Computed values

Compound & Space group & System & Method & Remark & Result \\
\hline
CdI6RhTl & P312 & - & GGA-PBEsol & - & average electron effective mass 0.58 m_e \\
CoRhRu2 & P2/m & - & optB86b-vdW & doubtful: the average over energy may be far from the value at the Fermi level itself, and can even change the other way & average DOS within approximately ±0.2 eV of the Fermi level 1.217 states/eV per atom \\
Heusler GaHfNi2 & - & on the lattice of TiNi2Ga & GGA-PBEsol & - & average DOS within approximately ±0.2 eV of the Fermi level 0.664 states/eV per atom; ⟨vF⟩ 3.548 10⁵ m/s; max. atomic spin moment ms 0.000 μ_B; ħω_p (directional average) 4.499 eV; direction-averaged ρλ 9.394 10⁻¹⁶ Ω m² \\
SrPt3Zn2 & P6/mmm & - & GGA-PBEsol & - & ρ(300 K) 9.9 μΩ·cm \\
O5Os2 & C2/m & - & TM & - & average DOS within approximately ±0.2 eV of the Fermi level 0.370 states/eV per atom \\
GeHf2S4Se2 & Cm & -1.5% uniaxial strain along [010], other dimensions held & HSE06+D3(BJ) & - & calculated electronic band gap 0.77 eV \\
Ba3Bi2 & R-3 & - & r2SCAN meta-GGA & - & ρ_calc 5.870 g/cc; mean nearest-neighbor separation 3.532 Å; a 10.47 Å; unit-cell parameter c 22.24 Å; mean first-shell distance ⟨R⟩ for the Ba site 3.893 Å \\
Cu4NiPd & P4/mmm & - & SevenNet-l3i5 (machine-learned potential) & without LO-TO splitting & maximum zone-center phonon frequency (no LO-TO splitting) 264 cm^-1 \\
Ba2H5Ir & I4mm & - & MACE-MPA-0 (machine-learned potential) & without LO-TO splitting & maximum zone-center phonon frequency (no LO-TO splitting) 1845 cm^-1 \\
Cd4GeS5 & I4/mmm & on the lattice of Cd4SnS5 & PET-MAD-S 1.6 (machine-learned potential) & without LO-TO splitting & maximum zone-center phonon frequency (no LO-TO splitting) 252 cm^-1 \\
HfN2Sc & P4/mmm & - & vdW-DF-cx & doubtful: it includes the strain energy of another functional's geometry & heat of formation -2.36 eV/atom \\
BaF6Pb & R-3m & on the lattice of BaSnF6 & DFT-LDA & - & calculated electronic band gap 3.34 eV \\
CdP4Si2Zn & I-4 & - & GGA-PBEsol & - & elastic stiffness constant C13 67.65 GPa; elastic stiffness constant C33 125.2 GPa; elastic stiffness constant C44 61.71 GPa; Hill-averaged Poisson ratio 0.272; vL (polycrystal) 6.317 km/s; isotropic aggregate VS 3.537 km/s \\
Ag6AlGa3Sr2 & P-6m2 & - & GGA-PBEsol & doubtful & average DOS within approximately ±0.4 eV of the Fermi level 0.431 states/eV per atom \\
SSe3SnZr & P3m1 & - & HSE06+D3 & - & volume 25.6 Å^3/atom \\
Ag2NiO2Se2Sr2 & I4/mmm & - & MS-PBEl & - & net spin moment 0.19 μ_B/atom \\